With r²SCAN+rVV10 with HSE06 band edges, we obtain for LiRhO2 (0001) (R-3m) grown on SrN2O6 (111) (Pa-3) a valence band offset ΔEv (positive if lower in SrN2O6) of 3.90 eV and a conduction band offset ΔEc (positive if lower in SrN2O6) of 1.51 eV.

Calculations on ZnTe (110) (F-43m) grown on CdGeAs2 (101) (I-42d) with r²SCAN+rVV10 with HSE06 band edges yield a valence band offset ΔEv (positive if lower in CdGeAs2) of -0.219 eV and a conduction band offset ΔEc (positive if lower in CdGeAs2) of 1.36 eV.

With r²SCAN+rVV10 with HSE06 band edges, we obtain for KBr (110) (Fm-3m) grown on CuGaS2 (110) (I-42d) a valence band offset ΔEv (positive if lower in CuGaS2) of -1.71 eV and a conduction band offset ΔEc (positive if lower in CuGaS2) of 1.63 eV.

With r²SCAN+rVV10 with HSE06 band edges, we obtain for Ca4As2O (001) (I4/mmm) grown on SiO2 (01-11) (P3221) a valence band offset ΔEv (positive if lower in SiO2) of 4.98 eV.

With r²SCAN+rVV10 with HSE06 band edges, we obtain for ThO2 (111) (Fm-3m) grown on Si (111) (Fd-3m) a valence band offset ΔEv (positive if lower in Si) of -4.16 eV and a conduction band offset ΔEc (positive if lower in Si) of 0.754 eV.

With r²SCAN+rVV10 with HSE06 band edges, we obtain for Sr2Ge (100) (Pnma) grown on SnTe (100) (Fm-3m) a valence band offset ΔEv (positive if lower in SnTe) of -0.509 eV and a conduction band offset ΔEc (positive if lower in SnTe) of 0.0194 eV.

Calculations on V2O5 (001) (P21/m) grown on ZrO2 (101) (P42/nmc) with r²SCAN+rVV10 with HSE06 band edges yield a valence band offset ΔEv (positive if lower in ZrO2) of -1.42 eV and a conduction band offset ΔEc (positive if lower in ZrO2) of -4.28 eV.

With r²SCAN+rVV10 with HSE06 band edges, we obtain for BaMg2Sb2 (0001) (P-3m1) grown on SrF2 (111) (Fm-3m) a valence band offset ΔEv (positive if lower in SrF2) of 5.92 eV and a conduction band offset ΔEc (positive if lower in SrF2) of -1.99 eV.

With r²SCAN+rVV10 with HSE06 band edges, we obtain for As2Te3 (100) (C2/m) grown on BaSnO3 (100) (Pm-3m) a valence band offset ΔEv (positive if lower in BaSnO3) of 1.30 eV and a conduction band offset ΔEc (positive if lower in BaSnO3) of -0.616 eV.

Calculations on AlInP2 (112) (P-4m2) [zincblende (110)] grown on ZnO (11-20) (P63mc) with r²SCAN+rVV10 with HSE06 band edges yield a valence band offset ΔEv (positive if lower in ZnO) of 1.54 eV and a conduction band offset ΔEc (positive if lower in ZnO) of 1.21 eV.

Calculations on GaAs (110) (F-43m) grown on SrTe (100) (Fm-3m), coincidence cell 2 with r²SCAN+rVV10 with HSE06 band edges yield a valence band offset ΔEv (positive if lower in SrTe) of 0.401 eV and a conduction band offset ΔEc (positive if lower in SrTe) of -0.490 eV.

Calculations on Si2N2O (110) (Cmc21) grown on Y3GaO6 (110) (Cmc21) with r²SCAN+rVV10 with HSE06 band edges yield a valence band offset ΔEv (positive if lower in Y3GaO6) of 1.47 eV and a conduction band offset ΔEc (positive if lower in Y3GaO6) of 2.69 eV.

Calculations on MgSc2S4 (110) (Fd-3m) grown on Si (110) (Fd-3m) with r²SCAN+rVV10 with HSE06 band edges yield a valence band offset ΔEv (positive if lower in Si) of -1.87 eV and a conduction band offset ΔEc (positive if lower in Si) of -0.377 eV.

With r²SCAN+rVV10 with HSE06 band edges, we obtain for AgTaF6 (001) (P42/mcm) grown on Al2O3 (01-12) (R-3c) a valence band offset ΔEv (positive if lower in Al2O3) of -1.49 eV and a conduction band offset ΔEc (positive if lower in Al2O3) of -4.49 eV.

Calculations on Fm-3m SnTe(110) on F-43m ZnS(110) with r²SCAN+rVV10 with HSE06 band edges yield a valence band offset ΔEv (positive if lower in ZnS) of 2.03 eV and a conduction band offset ΔEc (positive if lower in ZnS) of -1.12 eV.

With r²SCAN+rVV10 with HSE06 band edges, we obtain for MgBr2 (0001) (P-3m1) grown on SnO2 (100) (P42/mnm) a valence band offset ΔEv (positive if lower in SnO2) of 1.17 eV and a conduction band offset ΔEc (positive if lower in SnO2) of 3.78 eV.

Calculations on Fm-3m RbCl(110) on P21/m ZrS3(001) with r²SCAN+rVV10 with HSE06 band edges yield a valence band offset ΔEv (positive if lower in ZrS3) of -0.422 eV and a conduction band offset ΔEc (positive if lower in ZrS3) of 3.90 eV.

Calculations on KAlF4 (001) (P4/mbm) grown on LiCl (100) (Fm-3m) with r²SCAN+rVV10 with HSE06 band edges yield a valence band offset ΔEv (positive if lower in LiCl) of -0.409 eV and a conduction band offset ΔEc (positive if lower in LiCl) of 1.40 eV.

Calculations on Li2S (111) (Fm-3m) grown on ZnAl2S4 (111) (Fd-3m) with r²SCAN+rVV10 with HSE06 band edges yield a valence band offset ΔEv (positive if lower in ZnAl2S4) of -0.253 eV and a conduction band offset ΔEc (positive if lower in ZnAl2S4) of 0.660 eV.

Calculations on R-3c TeO3(01-12) on I-42d AgInS2(101) with r²SCAN+rVV10 with HSE06 band edges yield a valence band offset ΔEv (positive if lower in AgInS2) of -2.46 eV and a conduction band offset ΔEc (positive if lower in AgInS2) of -0.766 eV.

Calculations on CaZrO3 (100) (Pnma) grown on CaF2 (110) (Fm-3m), coincidence cell 2 with r²SCAN+rVV10 with HSE06 band edges yield a valence band offset ΔEv (positive if lower in CaF2) of 2.96 eV and a conduction band offset ΔEc (positive if lower in CaF2) of -0.900 eV.

With r²SCAN+rVV10 with HSE06 band edges, we obtain for AcBr3 (10-10) (P63/m) grown on MgB9N (0001) (R-3m) a valence band offset ΔEv (positive if lower in MgB9N) of -2.29 eV and a conduction band offset ΔEc (positive if lower in MgB9N) of 0.285 eV.

With r²SCAN+rVV10 with HSE06 band edges, we obtain for AgCl (100) (Fm-3m) grown on K2Pt (110) (Fm-3m), coincidence cell 3 a valence band offset ΔEv (positive if lower in K2Pt) of -1.18 eV and a conduction band offset ΔEc (positive if lower in K2Pt) of -0.642 eV.

With r²SCAN+rVV10 with HSE06 band edges, we obtain for MoTe2 (0001) (P63/mmc) grown on CuGaS2 (101) (I-42d) a valence band offset ΔEv (positive if lower in CuGaS2) of 0.108 eV and a conduction band offset ΔEc (positive if lower in CuGaS2) of -0.867 eV.

With r²SCAN+rVV10 with HSE06 band edges, we obtain for Fm-3m BaO(100) on I4/m Ba2CaWO6(110) a valence band offset ΔEv (positive if lower in Ba2CaWO6) of 1.28 eV and a conduction band offset ΔEc (positive if lower in Ba2CaWO6) of 0.262 eV.

With r²SCAN+rVV10 with HSE06 band edges, we obtain for P2/c LuTaO4(010) on Fd-3m Si(111) a valence band offset ΔEv (positive if lower in Si) of -3.74 eV and a conduction band offset ΔEc (positive if lower in Si) of 0.850 eV.

Calculations on LaRhO3 (001) (Pnma) grown on AlInP2 (112) (P-4m2) [zincblende (110)], coincidence cell 2 with r²SCAN+rVV10 with HSE06 band edges yield a valence band offset ΔEv (positive if lower in AlInP2) of -0.588 eV and a conduction band offset ΔEc (positive if lower in AlInP2) of -0.629 eV.

With r²SCAN+rVV10 with HSE06 band edges, we obtain for R-3c InBO3(10-11) on R-3c Al2O3(01-12) a valence band offset ΔEv (positive if lower in Al2O3) of 0.163 eV and a conduction band offset ΔEc (positive if lower in Al2O3) of -3.27 eV.

With r²SCAN+rVV10 with HSE06 band edges, we obtain for SiC (110) (F-43m) grown on LiBr (110) (Fm-3m), coincidence cell 2 a valence band offset ΔEv (positive if lower in LiBr) of 1.50 eV and a conduction band offset ΔEc (positive if lower in LiBr) of -2.41 eV.

With r²SCAN+rVV10 with HSE06 band edges, we obtain for R-3c Fe2O3(10-11) on Fm-3m TmN(100) (remark: 4f levels left out) a valence band offset ΔEv (positive if lower in TmN) of -2.21 eV and a conduction band offset ΔEc (positive if lower in TmN) of 0.299 eV.

With r²SCAN+rVV10 with HSE06 band edges, we obtain for Fm-3m BaS(100) on P212121 BaSiO3(001) a valence band offset ΔEv (positive if lower in BaSiO3) of 2.33 eV and a conduction band offset ΔEc (positive if lower in BaSiO3) of -1.07 eV.

With r²SCAN+rVV10 with HSE06 band edges, we obtain for RbHoS2 (0001) (R-3m) grown on CdBr2 (0001) (P63mc) (remark: 4f levels left out) a valence band offset ΔEv (positive if lower in CdBr2) of 3.61 eV and a conduction band offset ΔEc (positive if lower in CdBr2) of 2.88 eV.